First-principles data

crystal & space group & system & method & average distance from each atom to its closest neighbor [Å] & average distance from the Ge site to its 6 nearest neighbors [Å] \\
\hline
ordered Ge0.5Si0.5O2 & #109 & cell parameters taken from SnSiO4 & PBE & 1.868 & 1.995 \\